Relaxed structures from a DFT study of Si on Se's site in free-standing monolayer 1T-SnSe2

They can include metastable forms and reference structures, such as a clean host or a free molecule. Learned potentials proposed many of the starting structures, and made any amorphous part.

A slab (Se71SiSn36, charge +2), relaxed in r2SCAN+rVV10:
108
Lattice="22.8928 0 0 -11.4464 19.8258 0 0 0 19" pbc="T T F"
Se 11.444 17.116 7.145
Se 20.559 1.257 7.174
Se 7.474 17.532 7.521
Se 16.953 1.142 7.718
Se 9.493 14.097 7.687
Se 13.446 14.139 7.753
Se 15.25 4.416 7.948
Se 19.172 4.416 7.918
Se 11.463 10.911 7.905
Se 5.652 14.24 7.87
Se 3.676 17.609 7.87
Sn 10.909 19.462 7.876
Se 13.22 1.102 7.997
Se 1.443 1.191 7.965
Se 13.369 7.666 8.006
Se 17.227 7.677 8.032
Se 7.6 10.926 7.987
Se 15.324 10.956 8.003
Se 1.84 14.303 8.043
Se 11.408 4.386 8.09
Se -1.86 7.731 8.115
Se 9.527 7.658 8.082
Se -3.805 11.036 8.103
Se 0.002 11.01 8.134
Se 3.796 10.977 8.101
Se -5.731 14.4 8.122
Se -1.957 14.357 8.144
Se -0.124 17.637 8.112
Se 9.396 1.103 8.236
Se 0.244 4.51 8.188
Se 5.717 7.668 8.217
Se 7.583 4.375 8.3
Se 1.984 7.695 8.26
Se -3.939 17.713 8.302
Se -7.754 17.972 8.424
Se 3.833 4.367 8.516
Se 5.5 1.112 8.586
Sn 9.441 16.411 8.967
Sn 7.504 19.816 9.016
Sn 13.39 16.272 9.192
Sn 5.658 16.497 9.323
Sn -1.766 3.231 9.386
Sn 17.208 3.291 9.418
Sn 11.443 13.148 9.352
Sn 7.604 13.192 9.438
Sn 3.763 19.816 9.445
Sn 13.382 9.869 9.548
Sn 13.386 3.293 9.585
Sn -3.762 6.553 9.619
Sn 11.484 6.601 9.64
Sn 15.3 6.58 9.577
Sn -5.686 9.853 9.636
Sn 9.561 9.91 9.572
Sn -7.58 13.126 9.581
Sn 3.791 13.221 9.587
Sn 1.865 16.518 9.587
Sn 11.421 0.004 9.694
Sn -1.912 9.919 9.701
Sn 1.903 9.943 9.748
Sn 5.743 9.951 9.687
Sn -3.823 13.212 9.708
Sn -0.021 13.224 9.69
Sn 9.593 3.319 9.785
Sn -0.017 6.629 9.756
Sn 7.686 6.66 9.785
Sn -5.776 16.519 9.833
Sn -1.944 16.522 9.771
Sn 3.88 6.734 9.927
Sn 7.629 0.025 9.961
Si 0.578 1.592 10.1
Sn 5.838 3.416 10.089
Se 9.799 18.862 10.179
Sn 2.148 3.605 10.335
Sn 3.922 0.132 10.464
Se 11.406 15.623 10.71
Se 19.183 2.011 10.803
Se 7.729 15.53 10.823
Se 5.849 18.712 10.832
Se 9.584 12.227 11.033
Se 15.365 2.156 11.055
Se 17.214 5.408 11.117
Se 13.3 12.153 11.053
Se -7.819 15.386 11.134
Se 3.875 15.465 11.079
Se -1.883 5.311 11.187
Se 13.416 5.485 11.178
Se -3.807 8.743 11.239
Se 11.482 8.848 11.164
Se 15.265 8.787 11.171
Se -5.749 12.077 11.232
Se 5.782 12.224 11.156
Se 1.974 18.719 11.154
Se 11.55 2.199 11.267
Se 9.623 5.552 11.317
Se -0.024 8.831 11.318
Se 7.711 8.931 11.262
Se -1.919 12.12 11.283
Se 1.923 12.173 11.26
Se -3.856 15.388 11.346
Se 0.021 15.429 11.263
Se -9.964 19.647 11.325
Se 3.87 8.97 11.38
Se -1.861 18.706 11.388
Se 7.78 2.234 11.514
Se 5.834 5.698 11.512
Se 1.921 5.784 11.622
Se -5.681 18.609 11.665
Se 4.091 2.422 11.855

A slab (Se71SiSn36), relaxed in r2SCAN+rVV10:
108
Lattice="22.8928 0 0 -11.4464 19.8258 0 0 0 19" pbc="T T F"
Se 20.644 0.57 7.501
Se 18.842 4.436 7.715
Se 0.119 4.944 7.694
Se 16.998 0.985 7.999
Se 15.139 4.392 8.061
Se 17.198 7.714 8.077
Se -1.836 7.86 8.068
Se 2.112 7.959 8.099
Se 7.509 17.366 8.073
Se 13.249 1.073 8.186
Se 2.079 1.239 8.173
Se 11.401 4.399 8.211
Se 9.576 7.72 8.229
Se 13.374 7.714 8.172
Se 5.819 7.757 8.216
Se 7.673 11.026 8.235
Se 11.478 11.011 8.229
Se 15.29 11.01 8.218
Se -3.816 11.065 8.205
Se 0.033 11.088 8.208
Se 3.875 11.1 8.227
Se 5.689 14.266 8.226
Se 9.565 14.283 8.213
Se 13.363 14.318 8.25
Se 3.739 17.54 8.186
Se 11.452 17.614 8.202
Se 5.7 1.127 8.313
Se 9.491 1.106 8.269
Se 3.831 4.444 8.257
Se 7.628 4.422 8.254
Se -5.727 14.338 8.259
Se -1.934 14.342 8.261
Se 1.891 14.322 8.259
Se -7.642 17.627 8.251
Se -3.85 17.633 8.279
Se -0.06 17.616 8.255
Sn 20.44 2.717 8.718
Sn 17.035 3.224 9.514
Sn -3.721 6.551 9.499
Sn 0.205 6.89 9.544
Sn 7.484 19.589 9.492
Si -0.443 3.866 9.602
Sn 22.826 0.047 9.679
Sn 13.305 3.283 9.747
Sn 15.306 6.585 9.672
Sn 9.524 16.492 9.746
Sn 3.726 19.771 9.709
Sn 9.524 3.31 9.833
Sn 7.685 6.631 9.824
Sn 11.486 6.607 9.785
Sn 3.912 6.707 9.776
Sn -5.679 9.882 9.754
Sn 9.586 9.919 9.816
Sn 13.392 9.902 9.784
Sn -1.896 9.971 9.751
Sn 1.983 10.033 9.786
Sn 5.776 9.964 9.816
Sn -7.622 13.209 9.826
Sn -3.835 13.238 9.831
Sn -0.015 13.245 9.826
Sn 3.826 13.236 9.846
Sn 7.645 13.215 9.816
Sn 11.468 13.214 9.819
Sn 5.665 16.444 9.78
Sn -5.759 16.535 9.849
Sn -1.952 16.531 9.848
Sn 1.862 16.514 9.818
Sn 13.335 16.536 9.824
Sn -7.687 19.819 9.835
Sn -0.057 19.818 9.822
Sn 7.59 0.01 9.872
Sn 2.096 3.327 9.885
Sn 5.747 3.339 9.862
Se 19.112 2.125 10.873
Se -1.565 5.334 11.003
Se 17.308 5.39 11.104
Se 15.276 2.203 11.25
Se -3.741 8.654 11.249
Se 9.283 18.671 11.236
Se 13.441 5.488 11.308
Se 1.968 5.752 11.286
Se 15.334 8.738 11.309
Se 0.042 8.87 11.297
Se 5.67 18.716 11.252
Se 7.622 2.244 11.447
Se 11.448 2.208 11.389
Se 9.591 5.519 11.393
Se 5.767 5.557 11.398
Se 7.679 8.832 11.393
Se 11.506 8.795 11.373
Se 3.884 8.888 11.369
Se -5.698 12.049 11.385
Se -1.924 12.108 11.39
Se 5.747 12.134 11.416
Se 9.571 12.106 11.393
Se 13.376 12.08 11.39
Se 1.913 12.152 11.416
Se -7.656 15.407 11.41
Se -3.847 15.424 11.428
Se -0.031 15.43 11.419
Se 3.79 15.429 11.411
Se 7.63 15.406 11.353
Se 11.421 15.427 11.376
Se -9.569 18.727 11.38
Se -5.78 18.741 11.433
Se -1.939 18.735 11.432
Se 1.867 18.728 11.374
Se 3.808 2.215 11.499

A slab (Se71SiSn36), relaxed in r2SCAN+rVV10:
108
Lattice="22.8928 0 0 -11.4464 19.8258 0 0 0 19" pbc="T T F"
Se 2.122 0.898 7.49
Se 4.134 4.666 7.746
Se 20.616 0.928 7.865
Se 5.786 1.112 7.989
Se -7.591 17.499 7.983
Se 9.549 1.115 8.139
Se 7.745 4.446 8.067
Se 9.589 7.731 8.146
Se 5.759 7.777 8.136
Se 7.666 11.03 8.143
Se -5.687 14.261 8.128
Se 5.7 14.291 8.124
Se 9.563 14.324 8.124
Se 13.36 14.294 8.114
Se 7.542 17.506 8.081
Se -3.808 17.592 8.094
Se 3.754 17.599 8.147
Se 11.426 17.675 8.122
Se 13.291 1.103 8.193
Se 17.029 1.066 8.178
Se 11.465 4.409 8.182
Se 15.228 4.395 8.222
Se 18.984 4.409 8.212
Se 13.408 7.694 8.202
Se 1.91 7.82 8.18
Se -3.776 10.956 8.221
Se 0.002 11.022 8.218
Se 11.486 11.003 8.155
Se 15.309 10.969 8.187
Se 3.835 11.05 8.15
Se -1.911 14.3 8.17
Se 1.885 14.314 8.161
Se -0.027 17.621 8.157
Se -1.774 7.647 8.33
Se 17.247 7.663 8.266
Se 0.119 4.373 8.473
Sn 2.337 3.124 8.63
Sn -7.649 19.757 9.424
Sn 20.568 2.845 9.546
Sn 5.794 3.335 9.523
Sn 13.347 16.528 9.643
Sn -0.035 0.104 9.667
Sn 9.535 3.312 9.732
Sn 7.671 6.64 9.692
Sn 3.845 6.703 9.713
Sn 9.575 9.931 9.731
Sn 5.768 9.97 9.737
Sn -7.615 13.202 9.714
Sn 3.826 13.239 9.728
Sn 7.655 13.238 9.708
Sn 11.464 13.228 9.714
Sn -5.732 16.507 9.658
Sn -1.932 16.52 9.719
Sn 1.877 16.512 9.731
Sn 5.678 16.467 9.706
Sn 9.537 16.539 9.691
Sn 7.499 19.656 9.654
Sn -3.826 19.82 9.652
Sn -0.042 19.815 9.748
Sn 17.032 3.243 9.81
Sn 13.299 3.292 9.795
Sn 11.47 6.614 9.759
Sn 15.286 6.591 9.817
Sn -5.688 9.883 9.811
Sn -1.884 9.942 9.835
Sn 13.381 9.91 9.757
Sn 1.976 10.013 9.775
Sn -3.815 13.214 9.753
Sn -0.003 13.236 9.763
Sn 3.734 19.786 9.76
Sn -3.752 6.548 9.861
Sn 0.186 6.867 9.984
Se 3.498 2.35 10.8
Si -0.296 3.77 10.857
Se 7.53 2.224 11.229
Se 5.744 5.463 11.182
Se -7.631 15.415 11.236
Se -9.371 18.697 11.161
Se -5.789 18.797 11.152
Se 18.848 2.014 11.345
Se 11.366 2.193 11.348
Se 9.531 5.516 11.303
Se 2.051 5.599 11.3
Se 7.662 8.815 11.296
Se 11.464 8.817 11.324
Se 3.897 8.885 11.32
Se -5.707 12.107 11.336
Se 9.563 12.125 11.294
Se 13.368 12.121 11.305
Se 1.945 12.18 11.344
Se 5.756 12.154 11.304
Se -0.028 15.437 11.322
Se 3.794 15.41 11.312
Se 7.641 15.413 11.271
Se 11.461 15.444 11.261
Se -3.852 15.453 11.292
Se 5.649 18.639 11.298
Se -1.962 18.73 11.292
Se 1.844 18.701 11.335
Se 9.41 18.697 11.258
Se 15.148 2.171 11.384
Se 17.173 5.442 11.396
Se 13.343 5.504 11.367
Se -3.76 8.787 11.412
Se 15.279 8.801 11.37
Se -1.918 12.165 11.366
Se -1.704 5.588 11.51
Se 0.077 9.02 11.465

A slab (Se71SiSn36, net moment 2 μB), relaxed in r2SCAN+rVV10:
108
Lattice="22.8928 0 0 -11.4464 19.8258 0 0 0 19" pbc="T T F"
Se 20.528 1.262 7.221
Se 11.426 17.094 7.198
Se 7.478 17.534 7.589
Se 16.954 1.143 7.78
Se 9.497 14.076 7.76
Se 5.644 14.226 7.927
Se 13.427 14.196 7.885
Se 3.687 17.595 7.934
Sn 10.864 19.436 7.901
Se 1.43 1.143 7.97
Se 13.231 1.097 8.047
Se 15.257 4.422 8.004
Se 19.158 4.415 7.961
Se 7.6 10.915 8.035
Se 11.476 10.933 7.983
Se 11.425 4.382 8.125
Se 9.53 7.669 8.121
Se 13.385 7.681 8.066
Se 17.213 7.689 8.087
Se 3.793 10.974 8.138
Se 15.312 10.97 8.076
Se 1.854 14.296 8.088
Se 9.438 1.104 8.246
Se 0.246 4.492 8.204
Se -1.858 7.722 8.152
Se 5.731 7.664 8.227
Se -3.805 11.034 8.154
Se -0.003 10.994 8.171
Se -1.962 14.345 8.184
Se -5.725 14.39 8.18
Se -0.099 17.63 8.151
Se 7.609 4.386 8.298
Se 1.963 7.687 8.276
Se -3.919 17.681 8.318
Se -7.65 17.947 8.397
Se 5.543 1.127 8.537
Se 3.827 4.355 8.492
Sn 9.443 16.386 9.056
Sn 7.491 19.803 9.084
Sn 13.353 16.37 9.345
Sn -1.773 3.21 9.411
Sn 11.444 13.165 9.449
Sn 5.665 16.486 9.39
Sn 17.207 3.289 9.474
Sn 7.605 13.18 9.502
Sn 3.765 19.809 9.512
Sn 13.389 3.293 9.634
Sn 15.299 6.585 9.635
Sn 9.563 9.908 9.628
Sn 13.38 9.882 9.624
Sn 3.793 13.21 9.634
Sn 1.871 16.509 9.639
Sn -3.768 6.553 9.663
Sn 11.488 6.604 9.686
Sn -5.699 9.869 9.694
Sn -1.914 9.912 9.743
Sn 5.743 9.934 9.719
Sn -0.022 13.217 9.73
Sn 15.286 13.16 9.662
Sn -0.018 19.823 9.729
Sn 9.596 3.316 9.8
Sn -0.015 6.612 9.781
Sn 7.687 6.647 9.799
Sn 1.902 9.929 9.776
Sn -3.828 13.213 9.757
Sn -1.941 16.518 9.802
Sn 3.881 6.707 9.922
Sn -5.774 16.518 9.867
Sn 7.642 0.019 9.955
Si 0.563 1.537 10.109
Sn 5.837 3.387 10.06
Se 9.793 18.875 10.233
Sn 2.131 3.569 10.297
Sn 3.933 0.09 10.365
Se 11.32 15.54 10.843
Se 19.172 2.008 10.856
Se 7.701 15.518 10.902
Se 5.846 18.712 10.905
Se 15.363 2.165 11.113
Se 13.289 12.144 11.147
Se 9.579 12.197 11.103
Se 3.864 15.448 11.136
Se -1.873 5.302 11.217
Se 17.208 5.404 11.17
Se 13.423 5.48 11.23
Se 11.478 8.843 11.226
Se 15.265 8.778 11.235
Se 5.759 12.197 11.206
Se -7.799 15.425 11.23
Se 1.959 18.712 11.209
Se 11.543 2.197 11.299
Se 9.61 5.539 11.342
Se -3.805 8.748 11.286
Se -0.024 8.812 11.347
Se 7.697 8.896 11.297
Se -5.743 12.087 11.292
Se -1.928 12.109 11.327
Se 1.929 12.153 11.298
Se 0.019 15.431 11.305
Se -9.952 19.58 11.294
Se 3.863 8.939 11.399
Se -3.851 15.387 11.385
Se -1.848 18.71 11.412
Se 7.783 2.237 11.513
Se 5.837 5.655 11.504
Se 1.91 5.739 11.617
Se -5.683 18.628 11.657
Se 4.071 2.373 11.802

A slab (Se71SiSn36), relaxed in r2SCAN+rVV10:
108
Lattice="22.8928 0 0 -11.4464 19.8258 0 0 0 19" pbc="T T F"
Se 1.992 1.06 7.901
Se 5.755 1.103 7.911
Se 9.549 1.1 7.896
Se 13.351 1.102 7.897
Se 17.153 1.109 7.92
Se 20.927 1.103 7.935
Se -0.023 4.443 7.945
Se 3.852 4.424 7.914
Se 7.641 4.412 7.904
Se 11.443 4.412 7.898
Se 15.244 4.415 7.906
Se 19.024 4.437 7.923
Se -1.92 7.717 7.921
Se 1.915 7.714 7.916
Se 5.731 7.714 7.905
Se 9.539 7.714 7.901
Se 13.348 7.715 7.902
Se 17.154 7.721 7.906
Se -3.816 11.016 7.897
Se 0 11.013 7.894
Se 3.816 11.016 7.896
Se 7.633 11.015 7.898
Se 11.444 11.015 7.901
Se 15.256 11.017 7.897
Se -5.716 14.312 7.895
Se -1.905 14.316 7.889
Se 1.91 14.317 7.889
Se 5.721 14.317 7.896
Se 9.54 14.314 7.904
Se 13.354 14.311 7.903
Se -7.616 17.598 7.91
Se -3.807 17.619 7.892
Se 0.004 17.622 7.889
Se 3.815 17.624 7.895
Se 7.628 17.613 7.914
Se 11.449 17.588 7.91
Sn 19.078 0.003 9.495
Sn 5.779 3.293 9.502
Sn 9.552 3.301 9.477
Sn 13.335 3.303 9.478
Sn 17.105 3.3 9.508
Sn 2.073 3.368 9.51
Sn 20.797 3.407 9.54
Sn 0 6.603 9.498
Sn 7.639 6.615 9.484
Sn 11.443 6.614 9.481
Sn 15.247 6.619 9.487
Sn -3.843 6.666 9.508
Sn 3.831 6.652 9.505
Sn -5.731 9.931 9.478
Sn -1.908 9.92 9.479
Sn 1.907 9.919 9.477
Sn 5.726 9.926 9.477
Sn 9.539 9.915 9.481
Sn 13.349 9.916 9.481
Sn -7.622 13.21 9.476
Sn -3.811 13.216 9.469
Sn 0.002 13.217 9.464
Sn 3.814 13.218 9.469
Sn 7.623 13.211 9.477
Sn 11.446 13.212 9.483
Sn -9.502 16.485 9.501
Sn -5.708 16.512 9.476
Sn -1.902 16.518 9.464
Sn 1.908 16.52 9.464
Sn 5.717 16.519 9.477
Sn 9.509 16.491 9.503
Sn 11.47 19.662 9.5
Sn -7.614 19.818 9.481
Sn -3.798 19.819 9.476
Sn 0.004 19.824 9.47
Sn 3.807 19.823 9.48
Si -0.013 2.215 10.47
Se -1.904 12.122 11.049
Se 1.907 12.122 11.048
Se -3.803 15.415 11.048
Se 0.003 15.418 11.043
Se 3.809 15.418 11.048
Se -1.896 18.717 11.049
Se 1.904 18.718 11.05
Se 3.921 2.18 11.098
Se 7.677 2.204 11.068
Se 11.445 2.199 11.057
Se 15.211 2.207 11.071
Se 18.965 2.194 11.111
Se 5.737 5.512 11.062
Se 9.543 5.509 11.056
Se 13.342 5.511 11.057
Se 17.147 5.521 11.067
Se -1.956 5.605 11.11
Se 1.943 5.583 11.096
Se 0 8.822 11.057
Se 3.836 8.845 11.066
Se 7.633 8.818 11.056
Se 11.443 8.815 11.058
Se 15.254 8.822 11.057
Se -3.843 8.853 11.07
Se -5.72 12.121 11.056
Se 5.72 12.119 11.054
Se 9.535 12.114 11.055
Se 13.356 12.115 11.055
Se -7.609 15.384 11.066
Se 7.614 15.388 11.066
Se 11.449 15.411 11.06
Se -9.47 18.653 11.093
Se -5.704 18.714 11.052
Se 5.713 18.719 11.057
Se 9.491 18.662 11.092

A slab (Se71SiSn36, net moment 2 μB), relaxed in r2SCAN+rVV10:
108
Lattice="22.8928 0 0 -11.4464 19.8258 0 0 0 19" pbc="T T F"
Se 0 4.509 7.786
Se 3.84 4.417 7.911
Se 19.054 4.416 7.916
Se -1.93 7.75 7.897
Se 1.929 7.75 7.897
Se 5.735 7.714 7.936
Se 17.157 7.714 7.937
Se -3.826 11.034 7.937
Se 0 11.04 7.921
Se 3.826 11.034 7.937
Se 1.927 1.046 7.953
Se 20.965 1.046 7.957
Se 5.719 1.091 7.989
Se 9.536 1.101 7.982
Se 13.357 1.101 7.982
Se 17.175 1.092 7.992
Se 7.626 4.398 7.966
Se 11.446 4.399 7.973
Se 15.267 4.398 7.968
Se 9.54 7.704 7.96
Se 13.353 7.704 7.96
Se 7.637 11.017 7.957
Se 11.446 11.014 7.97
Se 15.256 11.017 7.957
Se -5.729 14.33 7.968
Se -1.911 14.334 7.952
Se 1.912 14.334 7.952
Se 5.729 14.33 7.969
Se 9.548 14.325 7.994
Se 13.345 14.324 7.994
Se -7.642 17.615 8.005
Se -3.822 17.627 7.976
Se 0 17.633 7.969
Se 3.822 17.628 7.977
Se 7.643 17.616 8.007
Se 11.447 17.64 8.067
Sn -1.911 3.356 9.382
Sn 1.911 3.355 9.375
Sn 0 6.636 9.436
Sn 5.721 3.294 9.548
Sn -3.813 6.635 9.498
Sn 3.812 6.634 9.496
Sn 7.628 6.605 9.532
Sn 11.446 6.605 9.542
Sn 15.264 6.605 9.533
Sn -5.721 9.917 9.52
Sn -1.908 9.932 9.495
Sn 1.907 9.932 9.495
Sn 5.721 9.917 9.52
Sn 9.538 9.906 9.539
Sn 13.354 9.906 9.539
Sn -7.623 13.207 9.546
Sn -3.816 13.225 9.528
Sn 0 13.228 9.517
Sn 3.816 13.225 9.529
Sn 7.623 13.207 9.547
Sn -1.908 16.527 9.542
Sn 1.909 16.527 9.542
Sn 3.799 0.002 9.583
Sn 7.628 -0.001 9.562
Sn 11.447 0.001 9.555
Sn 15.265 -0.001 9.564
Sn 19.095 0.002 9.587
Sn 9.537 3.302 9.552
Sn 13.356 3.302 9.553
Sn 17.172 3.295 9.551
Sn 11.446 13.206 9.568
Sn -9.518 16.493 9.612
Sn -5.723 16.525 9.563
Sn 5.723 16.525 9.564
Sn 9.518 16.494 9.612
Sn 11.448 19.736 9.683
Si -0.002 2.205 10.929
Se -1.888 5.541 11.036
Se 1.887 5.536 11.033
Se 3.78 2.226 11.108
Se 7.626 2.213 11.136
Se 11.446 2.205 11.133
Se 15.265 2.213 11.137
Se 19.11 2.226 11.113
Se 5.698 5.514 11.092
Se 9.533 5.509 11.118
Se 13.359 5.509 11.118
Se 17.194 5.515 11.094
Se -3.809 8.818 11.084
Se 0 8.816 11.051
Se 3.809 8.817 11.084
Se 7.621 8.806 11.104
Se 11.446 8.804 11.116
Se 15.271 8.807 11.105
Se -5.71 12.101 11.11
Se -1.904 12.118 11.091
Se 1.904 12.118 11.091
Se 5.71 12.101 11.111
Se 9.53 12.096 11.126
Se 13.363 12.096 11.125
Se -7.604 15.373 11.15
Se -3.808 15.416 11.121
Se 0 15.419 11.111
Se 3.808 15.416 11.122
Se -5.715 18.727 11.142
Se -1.904 18.724 11.13
Se 1.904 18.724 11.131
Se 5.715 18.727 11.144
Se 7.604 15.373 11.151
Se 11.447 15.389 11.167
Se -9.459 18.643 11.212
Se 9.461 18.643 11.214

A slab (Se71SiSn36, charge +1, net moment 1 μB), relaxed in r2SCAN+rVV10:
108
Lattice="22.8928 0 0 -11.4464 19.8258 0 0 0 19" pbc="T T F"
Se 20.385 1.13 7.468
Se 2.245 0.972 7.644
Se 4.112 4.526 7.626
Se 0.052 3.909 7.686
Se 5.926 1.084 7.891
Se 7.774 4.43 7.946
Se 1.885 7.701 7.937
Se 5.783 7.784 7.924
Se -7.54 17.531 7.946
Se 11.475 17.672 7.88
Se 9.597 7.756 8.036
Se 3.812 11.019 8.011
Se 7.662 11.063 8.02
Se 5.707 14.327 8.046
Se 13.378 14.319 8.006
Se 9.547 14.363 7.999
Se 7.546 17.608 7.993
Se 9.617 1.103 8.077
Se 11.492 4.43 8.114
Se 13.365 7.734 8.142
Se -3.807 10.956 8.137
Se -0.028 10.976 8.079
Se 11.467 11.04 8.059
Se 15.273 11.014 8.111
Se -5.687 14.275 8.072
Se -1.89 14.293 8.104
Se 1.891 14.314 8.087
Se -3.756 17.587 8.053
Se 0.012 17.616 8.126
Se 3.772 17.644 8.122
Se 13.339 1.117 8.178
Se 16.997 1.176 8.194
Se 15.234 4.434 8.216
Se -2.002 7.63 8.171
Se 17.156 7.704 8.213
Se 19.058 4.4 8.422
Si -0.966 2.143 8.687
Sn 2.31 3.29 8.924
Sn 5.868 3.308 9.418
Sn 3.866 6.643 9.407
Sn -11.214 19.775 9.385
Sn -7.46 19.793 9.397
Sn 7.663 6.646 9.544
Sn -9.494 16.526 9.517
Sn 9.522 16.578 9.529
Sn 7.536 19.805 9.539
Sn 9.572 3.32 9.645
Sn 1.932 9.911 9.578
Sn 5.747 9.941 9.571
Sn 9.547 9.956 9.622
Sn -7.622 13.236 9.647
Sn 3.816 13.21 9.634
Sn 7.637 13.254 9.606
Sn 11.446 13.264 9.6
Sn -5.668 16.493 9.614
Sn 5.691 16.508 9.64
Sn -3.736 19.816 9.6
Sn 0.026 6.643 9.652
Sn 11.437 6.646 9.688
Sn -1.899 9.898 9.708
Sn 17.145 9.944 9.735
Sn 13.339 9.954 9.69
Sn -3.794 13.197 9.688
Sn 0.012 13.196 9.672
Sn -1.883 16.499 9.679
Sn 1.901 16.5 9.697
Sn 0.002 19.82 9.724
Sn 13.295 3.318 9.763
Sn 15.209 6.648 9.795
Sn 3.749 19.808 9.773
Sn 16.99 3.323 9.87
Sn 18.985 6.672 9.865
Sn 20.544 3.461 10.368
Se 1.955 5.202 10.835
Se 3.793 2.246 10.868
Se 5.686 5.481 11.011
Se -9.463 18.837 11.046
Se 9.595 18.891 10.978
Se 3.818 8.739 11.101
Se 11.461 15.547 11.111
Se -5.7 18.748 11.133
Se 7.595 2.229 11.15
Se 9.495 5.535 11.205
Se 0.072 8.776 11.228
Se 7.621 8.827 11.16
Se 11.414 8.864 11.248
Se 1.926 12.061 11.212
Se 5.741 12.109 11.187
Se 9.541 12.172 11.187
Se 13.34 12.192 11.223
Se -3.807 15.419 11.247
Se 3.828 15.394 11.245
Se -7.641 15.483 11.177
Se 7.672 15.468 11.171
Se 5.746 18.693 11.24
Se 11.382 2.217 11.307
Se 13.285 5.539 11.33
Se 15.231 8.882 11.323
Se -1.876 12.088 11.274
Se -5.736 12.153 11.276
Se 0.004 15.388 11.27
Se -1.924 18.712 11.26
Se 1.884 18.686 11.326
Se 15.127 2.2 11.401
Se 17.099 5.536 11.438
Se -3.818 8.872 11.354
Se 18.788 2.025 11.499
Se -1.857 5.65 11.532

A slab (Se71SiSn36, charge +1, net moment 1 μB), relaxed in r2SCAN+rVV10:
108
Lattice="22.8928 0 0 -11.4464 19.8258 0 0 0 19" pbc="T T F"
Se 20.861 0.643 7.469
Se 18.939 4.401 7.689
Se 0.153 4.941 7.78
Se 11.482 17.358 7.812
Se 17.049 1.027 7.853
Se 15.157 4.4 7.938
Se 7.544 17.415 7.894
Se 13.251 1.087 8.041
Se 13.374 7.694 8.045
Se 17.212 7.705 7.99
Se -1.813 7.869 8.045
Se 9.546 14.203 7.999
Se 3.755 17.568 8.041
Se 11.382 4.389 8.083
Se 9.545 7.694 8.118
Se 2.104 7.949 8.112
Se 7.652 10.981 8.107
Se 11.472 10.961 8.069
Se 15.307 10.973 8.083
Se -3.807 11.064 8.112
Se 0.038 11.088 8.144
Se 3.87 11.096 8.145
Se 13.396 14.24 8.055
Se -5.724 14.34 8.13
Se 1.903 14.339 8.135
Se 5.703 14.274 8.078
Se -1.934 14.358 8.148
Se -0.061 17.629 8.128
Se -7.651 17.652 8.11
Se 9.451 1.113 8.155
Se 5.616 1.162 8.24
Se 1.812 1.283 8.237
Se 7.568 4.414 8.189
Se 5.775 7.719 8.17
Se -3.863 17.655 8.163
Se 3.702 4.373 8.351
Sn 20.499 2.742 8.799
Sn 11.43 19.525 9.183
Sn 7.461 19.609 9.35
Sn 17.043 3.257 9.41
Sn -3.733 6.592 9.479
Sn 9.52 16.41 9.488
Sn 13.301 3.288 9.606
Sn 15.301 6.586 9.565
Sn 0.184 6.949 9.579
Sn 13.392 9.875 9.649
Sn 11.472 13.155 9.624
Sn 5.667 16.448 9.612
Sn 13.387 16.422 9.612
Sn 3.734 19.789 9.566
Sn 11.387 0.001 9.692
Sn 9.513 3.309 9.724
Si -0.439 3.952 9.707
Sn 11.478 6.595 9.664
Sn -5.679 9.881 9.654
Sn 9.578 9.894 9.685
Sn -1.901 10.003 9.697
Sn 5.775 9.967 9.734
Sn 1.985 10.069 9.746
Sn -3.828 13.245 9.72
Sn 7.648 13.194 9.661
Sn 15.289 13.163 9.684
Sn -0.01 13.269 9.726
Sn 3.829 13.254 9.725
Sn -5.748 16.524 9.722
Sn -1.947 16.542 9.732
Sn 1.867 16.528 9.688
Sn 7.571 0.008 9.771
Sn 5.727 3.347 9.84
Sn 7.676 6.626 9.755
Sn 3.907 6.738 9.804
Sn -7.71 19.814 9.753
Sn 2.06 3.432 10.169
Se 19.065 2.068 10.834
Se 9.538 18.81 10.905
Se 17.275 5.384 11.042
Se 15.279 2.191 11.113
Se -1.579 5.404 11.07
Se 11.417 15.42 11.137
Se -9.72 18.692 11.124
Se 5.724 18.685 11.115
Se 13.439 5.472 11.186
Se -3.762 8.714 11.202
Se 15.322 8.74 11.199
Se 11.498 8.794 11.247
Se 9.579 12.113 11.235
Se 13.361 12.077 11.237
Se 7.673 15.47 11.174
Se 1.891 18.738 11.239
Se 11.451 2.204 11.26
Se 9.588 5.505 11.296
Se 7.686 8.84 11.303
Se 0.039 8.944 11.29
Se 3.895 8.954 11.345
Se -5.705 12.06 11.273
Se -1.927 12.15 11.307
Se 1.93 12.203 11.334
Se 5.773 12.182 11.299
Se -7.667 15.396 11.265
Se -3.85 15.436 11.311
Se -0.021 15.461 11.305
Se 3.817 15.454 11.272
Se -5.812 18.713 11.329
Se -1.939 18.737 11.316
Se 7.614 2.217 11.363
Se 5.774 5.557 11.38
Se 1.977 5.848 11.397
Se 3.814 2.119 11.531
